| compound | space group | case | method | remark | result |
|---|---|---|---|---|---|
| a-In–Ga–Zn–O with cation ratio In:Ga:Zn = 5:1:6 | - | In atom (with a share of the trapped electrons; neighbours O at 2.08, 2.12 and 2.17 Å; nearest metal Zn at 2.58 Å; 1.5 Å from the defect) at an O vacancy (charge 0; the missing O was bonded to 1 In and 3 Zn; nearest metals In at 1.5 Å, Zn at 1.8 Å, Zn at 1.9 Å, Zn at 2.6 Å and Zn at 3.0 Å) | HSE06 on r2SCAN geometries | such values missed their lab check, which had only other elements; a learned potential made the glass | ¹¹⁵In nuclear quadrupole coupling constant (C_Q) -249 MHz; EFG tensor asymmetry 0.62 |
| amorphous In-Ga-Zn oxide (In:Ga:Zn = 2:1:2) | - | O atom (neighbours Ga at 1.90 Å (which has 5 O), Ga at 1.92 Å (4 O), Zn at 2.11 Å (4 O), Zn at 2.22 Å (5 O); H at 2.15 Å; 2.15 Å from the defect) at interstitial H (charge 0; as H on metal; nearest metals Zn at 1.7 Å, Ga at 2.0 Å, In at 2.9 Å, In at 3.0 Å and Ga at 3.2 Å) | HSE06 on r2SCAN geometries | a learned potential made the glass; the structure isn't a minimum in HSE06; this form is never the stable one in HSE06 | ¹⁷O isotropic hyperfine coupling constant -31.3 MHz; smallest-magnitude principal value of the ¹⁷O hyperfine tensor -8.4 MHz; intermediate-magnitude principal component of the oxygen-17 hyperfine interaction -8.9 MHz; largest-magnitude principal value of the ¹⁷O hyperfine tensor -76.4 MHz |
| Si–N scission reaction between F⁻ and a water-solvated silicon nitride cluster (Si(NHSiH3)2(NH2)-NHSiH3) | - | 3 further explicit waters, etchant at 1 mol/L, associative path | LC-ωPBE-D3(BJ)/SMD//B3LYP-D4 | this method missed its lab check; ωB97M-V's Si-N barriers are far below those from measured etch rates | Gibbs free energy of activation ΔG‡ at 25 °C for the greatest climb from the reactants or any previously reached minimum 89.1 kJ/mol; common logarithm of the transition-state theory (TST) rate per bond per second in 1 molar etchant at 25 °C -2.8 |
| Zn-Ta codoped zincblende AlN with 4.17% and 2.08% of the cations replaced, respectively | - | stress-free, one quasi-random Al45Zn2TaN48 cell | r2SCAN+rVV10 | not checked against measurements | energy above the wurtzite phase 57.0 meV per formula unit |
| gaseous NbF4 | - | - | ωB97M-V//ωB97X-D3(BJ) | - | 2S + 1 of the lowest-energy spin state 2 |
| Si–N bond cleavage in Si(NHSiH3)2(NH2)-NH2 (silicon nitride cluster model) via acid hydrolysis with aqueous H3O⁺ | - | 3 further explicit waters, etchant at 1 mol/L, associative path | ωB97M-V/C-PCM//B3LYP-D4 | this method missed its lab check; the change with temperature is unreliable; the vibrations don't confirm a saddle; ωB97M-V's Si-N barriers are far below those from measured etch rates | common logarithm of the transition-state theory (TST) rate per bond per second in 1 molar etchant at 80 °C 9.3; common logarithm of the transition-state theory (TST) rate per bond per second in 1 molar etchant at 160 °C 8.9 |
| CuCl(s) | F-43m | etch reaction CuCl(s) + CNCH3(g) → CuCl(CNCH3)(g) | rev-vdW-DF2//r2SCAN+rVV10 | only r2SCAN+rVV10 has a lab check's verdict | overall energy of reaction per atom etched -0.31 eV |
| OH-terminated amorphous TiO2 (4.1 OH nm⁻²) | - | reaction O-H* + MoO2Cl2 → O-MoO2Cl* + HCl at a full inhibitor layer of 3-hexyne (bound by hexyne + H* → C6H11*; 2.7 per nm²), less one molecule per cell,, 1.46 nm² cell, gas at 10 Pa | transition-state theory on rev-vdW-DF2//r2SCAN+rVV10 | not checked against measurements; one patch of a glass that a learned potential made; the separated products may be too high; with estimated vibrations | Arrhenius desorption energy E_des of the gaseous product, T = 400 °C 0.32 eV; log10(k_des/s⁻¹) of the gaseous product at 400 °C 12.6 |
| OH-terminated amorphous SiO2 (4.1 OH nm⁻²) | - | reaction O-H* + AlMe2(OiPr) → O-AlMe(OiPr)* + CH4 (AlMe2(OiPr) = isopropoxodimethylaluminium) at a full inhibitor layer of acetic acid (bound by AcOH + OH* → C2H3O2* + H2O; 3.4 per nm²), 1.45 nm² cell | HSE06-D3(BJ)//r2SCAN+rVV10 | not checked against measurements; an unconfirmed saddle; one patch of a glass that a learned potential made; the slab has a lower form | energy of the transition state with respect to the separated reactants -0.17 eV; activation energy E_a referenced to the adsorbed state 1.26 eV; E_TS(inhibited) − E_TS(uninhibited), each at its best site 0.94 eV |
| the gas-phase reaction InH2(NHtBu) → InH2(NH2) + Me2C=CH2 | - | - | transition-state theory on r2SCAN-D4//PBE0-D3(BJ) | not checked against measurements | log10 k_uni (s⁻¹) in the high-pressure limit at 200 °C -15.2; log10 k_uni (s⁻¹) in the high-pressure limit at 300 °C -10.2; log10 k_uni (s⁻¹) in the high-pressure limit at 400 °C -6.6 |
| HF2⁻ attack on cluster-modeled low-k organosilicate (SiF3-CH3) in water with Si-C bond rupture | - | 6 further explicit waters, etchant at 1 mol/L, associative path | ωB97M-V/SMD//B3LYP-D4 | this method missed its lab check; no saddle was found, so a constrained structure stands in for it | ΔG_TS1 referenced to the separate reactants (Si–F bond making and H transfer, T = 25 °C) 46.9 kJ/mol |
| (Sr, Ta) co-doped monoclinic ZrO2 (P21/c) with 3.12% Sr and 6.25% Ta on the cation sites | - | stress-free, one quasi-random Zr29Ta2SrO64 cell | HSE06 | not checked against measurements | short lattice constant of the pseudocubic cell 5.156 Å; middle pseudocubic lattice parameter 5.205 Å; longest pseudocubic lattice constant 5.327 Å |
| silicon carbodiimide nitride (Si2CN4) | Aea2, no. 41 | Gd(Si) | DD-RSH-CAM | the carriers may be the host's own; a charge may not be stable; a further charge may be stable; this method missed its lab check | upper limit of the stable charge-state range 3 e |
| the reaction CH3OH* → CH3* + OH* on Ir(111) | - | - | optB88-vdW//rev-vdW-DF2 | the same calculation in rev-vdW-DF2 missed its lab check | activation energy from the adsorbed reactant 2.13 eV; transition-state level on the energy profile, with the gas-phase reactant as zero 1.41 eV |
| 12-cation-layer α-Al2O3(10-10) slab (corundum, R-3c) in vacuum | - | indexed on a 4.8 × 4.8 × 13.0 Å cell, at +2% biaxial strain, bare | PBEsol on r2SCAN+rVV10 geometries | not checked against measurements | surface energy per unit area (mean of both faces, relative to the equally strained crystal) 2.25 J/m²; energy relative to the bulk α (corundum, R-3c) phase without strain 387.7 meV per cation; energy of the equally strained crystal that it was cut from relative to the bulk α (corundum, R-3c) phase without strain 13.3 meV per cation; abs(E_vac(top face) − E_vac(bottom face)) 0.00 eV |
| elemental rhodium (Rh) | Fm-3m, no. 225 | Rh-site Cr at the energy barrier top for 1/6[11-2] shear on (111) | RPBE on r2SCAN geometries | not checked against measurements | E_seg at the site nearest the fault plane, negative for binding 0.050 eV; segregation energy at the lowest-energy site near the fault (negative = bound) -0.077 eV |